InGaZnO4 (amorphous), Zn atom (bonded to 4 O; 1.82 Å from the defect) at an O vacancy (charge 0; the missing O was bonded to 1 In and 3 Zn; nearest metals Zn at 1.6 Å, In at 1.7 Å, Zn at 1.8 Å, Zn at 2.8 Å and Zn at 3.3 Å) by r2SCAN (remark: such values missed their lab check; a learned potential made the glass; includes a lasting rearrangement of the glass) -> quadrupole coupling C_Q of ⁶⁷Zn -18.6 MHz, field-gradient asymmetry η 0.55
amorphous In-Ga-Zn-O (In:Ga:Zn = 1:1:2), Zn atom (bonded to 4 O; 3.58 Å from the defect) at an O vacancy (charge +2; the missing O was bonded to 1 In and 3 Zn; nearest metals Zn at 2.0 Å, Zn at 2.0 Å, Zn at 2.3 Å, In at 2.4 Å and In at 3.3 Å) by HSE06 on r²SCAN geometries (remark: such values missed their lab check; a learned potential made the glass; includes a lasting rearrangement of the glass) -> quadrupole coupling C_Q of ⁶⁷Zn -33.0 MHz
amorphous In-Ga-Zn-O (In:Ga:Zn = 4:2:3), Zn atom (with a share of the trapped electrons; neighbours O at 1.96, 1.96 and 2.05 Å; nearest metal In at 2.74 Å; 2.91 Å from the defect) at interstitial H (charge -1; as a hydroxyl; nearest metals Zn at 2.3 Å, Ga at 2.5 Å, Zn at 2.6 Å, In at 2.8 Å and Zn at 2.9 Å) by HSE06 on r²SCAN geometries (remark: such values missed their lab check; a learned potential made the glass; it may ionize in a larger cell; metals trap two of the electrons, and in HSE06 such forms are almost never as stable as charge +1; includes a lasting rearrangement of the glass) -> quadrupole coupling C_Q of ⁶⁷Zn -14.2 MHz, field-gradient asymmetry η 0.36
amorphous Ga-Zn-O with Ga:Zn = 1:5, Zn atom (bonded to 4 O at 1.95 to 2.01 Å), no defects, quench #2 by r²SCAN with semicore states (remark: such values missed their lab check; a learned potential made the glass) -> quadrupole coupling C_Q of ⁶⁷Zn 22.7 MHz
amorphous In-Zn-O with In:Zn = 1:3, Zn atom (bonded to 5 O at 1.96 to 2.29 Å), no defects, quench #2 by r2SCAN (remark: such values missed their lab check; a learned potential made the glass) -> quadrupole coupling C_Q of ⁶⁷Zn -16.8 MHz, field-gradient asymmetry η 0.34
amorphous In-Ga-Zn-O (In:Ga:Zn = 3:1:1), Zn atom (bonded to 3 O; to 4 O without the defect; 2.67 Å from the defect) at an O vacancy holding two H (charge +2; as one H on metal and a hydroxyl; the missing O was bonded to 2 In and 2 Zn; nearest metals In at 2.0 Å, Zn at 2.2 Å, In at 2.4 Å, Zn at 2.7 Å and Zn at 3.1 Å) by r2SCAN (remark: such values missed their lab check; a learned potential made the glass) -> quadrupole coupling C_Q of ⁶⁷Zn 50.9 MHz, field-gradient asymmetry η 0.46
amorphous In-Ga-Zn-O (In:Ga:Zn = 1:3:2), Zn atom (bonded to 5 O; 3.90 Å from the defect) at an O vacancy holding two H (charge 0; as two H on metals; the missing O was bonded to 2 In and 1 Ga; nearest metals In at 1.8 Å, Ga at 1.8 Å, In at 2.3 Å, Ga at 3.1 Å and Ga at 3.2 Å) by HSE06 on r²SCAN geometries (remark: such values missed their lab check; a learned potential made the glass) -> quadrupole coupling C_Q of ⁶⁷Zn -13.7 MHz
amorphous In-Ga-Zn-O (In:Ga:Zn = 10:1:1), Zn atom (bonded to 5 O at 1.99 to 2.18 Å), no defects, quench #4 by r²SCAN with semicore states (remark: such values missed their lab check; a learned potential made the glass; the sign means little, as η is near 1) -> quadrupole coupling C_Q of ⁶⁷Zn -20.2 MHz
amorphous In-Zn-O with In:Zn = 1:1, Zn atom (bonded to 4 O; 3.55 Å from the defect) at an O vacancy holding one H (charge -1; as H on metal; the missing O was bonded to 2 In and 1 Zn; nearest metals In at 1.9 Å, Zn at 2.1 Å, In at 2.2 Å, In at 3.2 Å and Zn at 3.6 Å) by r2SCAN (remark: such values missed their lab check; a learned potential made the glass; the structure isn't a minimum in HSE06; it may ionize in a larger cell; metals trap two of the electrons, and in HSE06 such forms are almost never as stable as charge +1) -> quadrupole coupling C_Q of ⁶⁷Zn -10.2 MHz, field-gradient asymmetry η 0.76
amorphous In-Zn-O with In:Zn = 2:1, Zn atom (bonded to 4 O; to 5 O without the defect; 3.32 Å from the defect) at an O vacancy holding one H (charge +1; as H on metal; the missing O was bonded to 3 In and 1 Zn; nearest metals Zn at 2.2 Å, In at 2.2 Å, In at 2.3 Å, In at 2.3 Å and Zn at 3.4 Å) by LAK on r²SCAN geometries (remark: such values missed their lab check; a learned potential made the glass; the sign means little, as η is near 1) -> quadrupole coupling C_Q of ⁶⁷Zn 14.8 MHz
amorphous In-Ga-Zn-O (In:Ga:Zn = 1:1:4), Zn atom (bonded to 5 O; to 4 O without the defect; 2.05 Å from the defect) at an O vacancy holding one H (charge -1; as H on metal; the missing O was bonded to 1 Ga and 3 Zn; nearest metals Ga at 1.7 Å, Zn at 2.0 Å, Zn at 2.5 Å, Zn at 2.6 Å and Zn at 3.3 Å) by LAK on r²SCAN geometries (remark: such values missed their lab check; a learned potential made the glass; it may ionize in a larger cell; metals trap two of the electrons, and in HSE06 such forms are almost never as stable as charge +1; includes a lasting rearrangement of the glass) -> quadrupole coupling C_Q of ⁶⁷Zn 17.0 MHz
amorphous In-Ga-Zn-O (In:Ga:Zn = 1:3:6), Zn atom (bonded to 3 O and 1 H; to 4 O without the defect; 1.74 Å from the defect) at an O vacancy holding one H (charge +1; as H on metal; the missing O was bonded to 1 Ga and 3 Zn; nearest metals Zn at 1.8 Å, Zn at 1.9 Å, Zn at 2.3 Å, Ga at 2.8 Å and Zn at 3.3 Å) by HSE06 on r²SCAN geometries (remark: such values missed their lab check; a learned potential made the glass) -> quadrupole coupling C_Q of ⁶⁷Zn -15.8 MHz
amorphous Ga-Zn-O with Ga:Zn = 1:2, Zn atom (bonded to 4 O and 1 H; to 4 O without the defect; 1.70 Å from the defect) at interstitial H (charge -1; as H on metal; nearest metals Zn at 1.6 Å, Zn at 1.7 Å, Zn at 2.9 Å, Ga at 3.0 Å and Zn at 3.2 Å) by LAK on r²SCAN geometries (remark: such values missed their lab check; a learned potential made the glass; usually not the lowest form at this charge) -> quadrupole coupling C_Q of ⁶⁷Zn 16.0 MHz
amorphous In-Zn-O with In:Zn = 1:2, Zn atom (bonded to 4 O; 3.98 Å from the defect) at an O vacancy holding two H (charge +2; as one H on metal and a hydroxyl; the missing O was bonded to 2 In and 2 Zn; nearest metals Zn at 2.0 Å, In at 2.1 Å, In at 2.6 Å, Zn at 3.0 Å and Zn at 3.0 Å) by r2SCAN (remark: such values missed their lab check; a learned potential made the glass) -> quadrupole coupling C_Q of ⁶⁷Zn 25.5 MHz, field-gradient asymmetry η 0.34
amorphous In-Ga-Zn-O (In:Ga:Zn = 2:2:1), Zn atom (bonded to 4 O; 3.26 Å from the defect) at interstitial H (charge -1; as a hydroxyl; nearest metals Zn at 2.4 Å, In at 2.7 Å, In at 2.8 Å, Ga at 2.9 Å and In at 3.1 Å) by LAK on r²SCAN geometries (remark: such values missed their lab check; a learned potential made the glass; metals trap two of the electrons, and in HSE06 such forms are almost never as stable as charge +1; the sign means little, as η is near 1) -> quadrupole coupling C_Q of ⁶⁷Zn 16.1 MHz
amorphous In-Ga-Zn oxide (In:Ga:Zn = 5:1:3), Zn atom (bonded to 4 O; to 5 O without the defect; 3.58 Å from the defect) at interstitial H (charge +1; as a hydroxyl; nearest metals Zn at 2.4 Å, In at 2.7 Å, Ga at 2.8 Å, In at 2.8 Å and Zn at 3.0 Å) by HSE06 on r²SCAN geometries (remark: such values missed their lab check; a learned potential made the glass) -> quadrupole coupling C_Q of ⁶⁷Zn 15.7 MHz
amorphous In-Ga-Zn-O (In:Ga:Zn = 2:1:2), Zn atom (bonded to 5 O; 2.58 Å from the defect) at interstitial H (charge +1; as a hydroxyl; nearest metals Zn at 2.5 Å, Zn at 2.6 Å, In at 2.8 Å, Zn at 2.9 Å and Zn at 3.0 Å) by HSE06 on r²SCAN geometries (remark: such values missed their lab check; a learned potential made the glass) -> quadrupole coupling C_Q of ⁶⁷Zn 12.5 MHz
amorphous In-Ga-Zn-O (In:Ga:Zn = 2:1:1), Zn atom (bonded to 4 O; 3.07 Å from the defect) at interstitial H (charge -1; as a hydroxyl; nearest metals Ga at 2.5 Å, Ga at 2.6 Å, In at 2.8 Å, Ga at 3.1 Å and Ga at 3.1 Å) by HSE06 on r²SCAN geometries (remark: such values missed their lab check; a learned potential made the glass; it may ionize in a larger cell; metals trap two of the electrons, and in HSE06 such forms are almost never as stable as charge +1; includes a lasting rearrangement of the glass) -> quadrupole coupling C_Q of ⁶⁷Zn 20.0 MHz
amorphous In-Zn-O with In:Zn = 1:5, Zn atom (bonded to 4 O; 2.98 Å from the defect) at interstitial H (charge +1; as a hydroxyl; nearest metals Zn at 2.5 Å, Zn at 2.5 Å, Zn at 2.6 Å, Zn at 2.7 Å and Zn at 2.8 Å) by LAK on r²SCAN geometries (remark: such values missed their lab check; a learned potential made the glass; includes a lasting rearrangement of the glass) -> quadrupole coupling C_Q of ⁶⁷Zn 14.2 MHz
amorphous In-Ga-Zn-O (In:Ga:Zn = 1:2:1), Zn atom (neighbours O at 1.92, 1.94 and 2.01 Å; H at 1.67 Å; nearest metal Zn at 2.98 Å; 1.67 Å from the defect) at interstitial H (charge -1; as H on metal; nearest metals Zn at 1.7 Å, Ga at 1.9 Å, Zn at 2.6 Å, Ga at 2.9 Å and In at 3.0 Å) by r2SCAN (remark: such values missed their lab check; a learned potential made the glass; usually not the lowest form at this charge; includes a lasting rearrangement of the glass; the sign means little, as η is near 1) -> quadrupole coupling C_Q of ⁶⁷Zn 18.5 MHz, field-gradient asymmetry η 0.93
amorphous In-Ga-Zn-O (In:Ga:Zn = 3:1:2), Zn atom (bonded to 4 O; 2.86 Å from the defect) at an O vacancy (charge +2; the missing O was bonded to 1 In and 2 Zn; nearest metals Zn at 2.2 Å, In at 2.6 Å, Zn at 2.9 Å, Zn at 3.2 Å and In at 3.2 Å) by LAK on r²SCAN geometries (remark: such values missed their lab check; a learned potential made the glass) -> quadrupole coupling C_Q of ⁶⁷Zn -21.7 MHz
amorphous In-Ga-Zn oxide (In:Ga:Zn = 4:1:1), Zn atom (bonded to 5 O; to 4 O without the defect; 3.31 Å from the defect) at an O vacancy (charge +2; the missing O was bonded to 2 In and 2 Ga; nearest metals Ga at 2.2 Å, In at 2.3 Å, In at 2.5 Å, Ga at 2.8 Å and Zn at 3.3 Å) by r2SCAN (remark: such values missed their lab check; a learned potential made the glass; includes a lasting rearrangement of the glass) -> quadrupole coupling C_Q of ⁶⁷Zn 22.7 MHz, field-gradient asymmetry η 0.64
amorphous In-Ga-Zn-O (In:Ga:Zn = 5:1:6), Zn atom (bonded to 4 O; 3.34 Å from the defect) at an O vacancy holding one H (charge -1; as H on metal; the missing O was bonded to 1 In, 1 Ga and 2 Zn; nearest metals Zn at 1.9 Å, Ga at 1.9 Å, In at 2.2 Å, Zn at 2.3 Å and Zn at 3.4 Å) by HSE06 on r²SCAN geometries (remark: such values missed their lab check; a learned potential made the glass; it may ionize in a larger cell; metals trap two of the electrons, and in HSE06 such forms are almost never as stable as charge +1) -> quadrupole coupling C_Q of ⁶⁷Zn 36.7 MHz